formula; system; method; remark; log10(k_des/s⁻¹) at 200 °C; log10(k_des/s⁻¹) at 300 °C; log10(k_des/s⁻¹) at 400 °C
atomic F adsorbed on Ru(0001); -; detailed balance with unit sticking on rev-vdW-DF2; this method missed its lab check on binding energies; -30.8; -22.9; -17.4
BH2Br adsorbed on Mo(321); -; detailed balance with unit sticking on rev-vdW-DF2; "this method missed its lab check on binding energies; some starts fell apart, so it may be short-lived"; -14.1; -8.7; -4.9
PH3 adsorbed on the Rh(111) surface; -; detailed balance with unit sticking on rev-vdW-DF2; this method missed its lab check on binding energies; -1.8; 1.1; 3.2
Al(N(CH3)2)3 adsorbed on Al-terminated RuAl(100); -; detailed balance with unit sticking on r2SCAN+rVV10//rev-vdW-DF2; the same calculation in rev-vdW-DF2 missed its lab check on binding energies; -12.6; -6.9; -3.0
SiH3F* on mixed Ru/Si-terminated RuSi(110) (CsCl structure); -; detailed balance with unit sticking on optB88-vdW//rev-vdW-DF2; "the same calculation in rev-vdW-DF2 missed its lab check on binding energies; some starts fell apart, so it may be short-lived"; 1.1; 3.8; 5.6
MoO2Br adsorbed on Si-terminated hexagonal MoSi2(10-11); -; detailed balance with unit sticking on optB88-vdW//rev-vdW-DF2; the same calculation in rev-vdW-DF2 missed its lab check on binding energies; -31.5; -22.7; -16.6
SiCl3OC(CH3)(CHC(CH3)(O)) adsorbed on Si-terminated IrSi(011) (axes b < a < c); -; detailed balance with unit sticking on optB88-vdW//rev-vdW-DF2; "the same calculation in rev-vdW-DF2 missed its lab check on binding energies; a lower, chelated state may have been missed"; -5.1; -0.9; 2.1
Ni(acac)2 adsorbed on the Ni(111) surface; acac: acetylacetonate; detailed balance with unit sticking on rev-vdW-DF2; this method missed its lab check on binding energies; -2.7; 1.5; 4.3
CH2CCHCCH adsorbed on the (010) surface of NiSi with mixed Ni/Si termination (lattice parameters b < a < c); -; detailed balance with unit sticking on r2SCAN+rVV10//rev-vdW-DF2; the same calculation in rev-vdW-DF2 missed its lab check on binding energies; -32.2; -22.9; -16.4
SiH3F on (131)-oriented C54 TiSi2 with a mixed Si/Ti terminating layer (crystal axes chosen so that a < b < c); -; detailed balance with unit sticking on rev-vdW-DF2; this method missed its lab check on binding energies; 3.1; 5.4; 7.0
Al(N(CH3)2)2(CH3) adsorbed on Al-terminated γ-TiAl(110); -; detailed balance with unit sticking on rev-vdW-DF2; this method missed its lab check on binding energies; -6.7; -1.9; 1.4
CH2CO adsorbed on Ir(111); -; detailed balance with unit sticking on rev-vdW-DF2; this method missed its lab check on binding energies; -0.6; 2.7; 4.9